Calculated properties

r2SCAN meta-GGA gives the (001) surface of Ta3ZnN (space group Cmcm) a surface formation energy of 2.49 J/m2.
r2SCAN meta-GGA predicts that Al₂As₂MgTe₂Zn(110) (space group P4̄2₁m) has a surface formation energy of 0.55 J/m2.
r2SCAN meta-GGA predicts that MgNiPt₄Zn₄ (space group Pm) has a theoretical density of 13.38 g/cm³, a formation energy ΔEcp relative to the most competing phases of 29 meV/atom, an energy of cohesion of 4.09 eV/atom and a total DOS at the Fermi energy of 0.24 per eV per atom.
r2SCAN+rVV10 predicts that NbO₆Re (space group P2₁/m) has a magnetic moment of 0.00 μB/atom.